crystal	symmetry	system	method	remark	result
tantalum(III) nitride	No. 187	Ru impurity, chemical potentials bounded by the elemental phases or spontaneous vacancy formation, competing compounds not considered	PBEsol on r²SCAN geometries	the same calculation in r2SCAN missed its lab check; may not be converged with the cell's size; this route is in doubt	equilibrium activation energy Q for diffusion via N vacancies in the Ta-rich limit, measured from its lowest-energy site 8.44 eV; Q (V_N mechanism, equilibrium, N-rich, from the most stable site) 16.45 eV
niobium(III) nitride	No. 187	Co impurity, chemical potentials bounded by the elemental phases or spontaneous vacancy formation, competing compounds not considered	PBEsol on r²SCAN geometries	the same calculation in r2SCAN missed its lab check; this route is in doubt	equilibrium activation energy Q for diffusion via N vacancies in the Nb-rich limit, measured from its lowest-energy site 4.98 eV; Q (V_N mechanism, equilibrium, N-rich, from the most stable site) 12.97 eV
zirconium(III) nitride	No. 225	Mn impurity, chemical potentials bounded by the elemental phases or spontaneous vacancy formation, competing compounds not considered	RPBE on r²SCAN geometries	the same calculation in r2SCAN missed its lab check	equilibrium activation energy Q for diffusion via N vacancies in the Zr-rich limit, measured from its lowest-energy site 3.61 eV; Q (V_N mechanism, equilibrium, N-rich, from the most stable site) 9.52 eV
vanadium(III) nitride	No. 187	Co impurity, chemical potentials bounded by the elemental phases or spontaneous vacancy formation, competing compounds not considered	PBEsol on r²SCAN geometries	the same calculation in r2SCAN missed its lab check; this route is in doubt	equilibrium activation energy for diffusion by the N vacancy mechanism, relative to its most stable site (V-rich limit) 4.90 eV; Q (V_N mechanism, equilibrium, N-rich, from the most stable site) 13.17 eV